Simulation summary

Compound & Symmetry & Functional & Remark & Degree of spin polarisation around EF [%] \\
\hline
NiCu3Al & R3m & MS1 & doubtful & -25.05 \\